Computed values

RPBE//rev-vdW-DF2 run on reaction PtCl2(CO)2* + H* → PtCl(CO)2* + HCl* on Si-terminated PtSi(011) (axes b < a < c) precovered with 2.5 H per nm², 1.58 nm² surface supercell (remark: the barrier may be too high, as the path starts above the reactants' lowest state; the clean surface's value is doubtful) finished: transition-state energy relative to that on the clean surface, both referenced to the gas phase = 0.24 eV
HSE06 on r²SCAN geometries run on amorphous In-Ga-Zn-O (In:Ga:Zn = 4:1:1), hydroxyl's O at an O vacancy holding two H (charge +2) (remark: such values missed their lab check; a learned potential made the glass; some sites aren't minima in HSE06; some sites include a lasting rearrangement of the glass) finished: absolute value of C_Q(¹⁷O), averaged over 7 sites = 5.29 MHz, lower end of the range of ¹⁷O C_Q magnitudes across 7 sites = 3.21 MHz, largest absolute ¹⁷O NQCC (C_Q) of 7 oxygen sites = 6.11 MHz, 1σ width of the distribution of oxygen-17 quadrupolar coupling (C_Q) magnitudes over 7 sites = 1.01 MHz
transition-state theory on r²SCAN+rVV10 with RPBE's prefactor run on isolated Nb adatom at the A-type step (square microfacet) of Co(0001) (remark: this method missed its lab check on barriers) finished: hop frequency per pathway along the bottom of the step at 25 °C = 7.3e+08 s⁻¹, hop frequency per pathway along the bottom of the step at 100 °C = 3.8e+09 s⁻¹, hop frequency per pathway along the bottom of the step at 250 °C = 2.5e+10 s⁻¹, hop frequency per pathway along the bottom of the step at 400 °C = 7.2e+10 s⁻¹
r²SCAN-D4//ωB97X-D3(BJ) run on gas-phase dissociative electron attachment e⁻ + LaCl2(NHtBu) → LaCl(NHtBu)⁻ (rearranged) + Cl (remark: not checked against measurements) finished: thermochemical reaction threshold ΔE(0 K) = 4.45 eV